Task: estimate the r²SCAN result for a neutral Ru antisite on the Ga site (RuGa) (5-fold site) in Ga2NiRuLa (space group P4/nmm) (30-atom cell).
Answer: average DOS within approximately ±0.4 eV of the Fermi level 0.693 states/eV per atom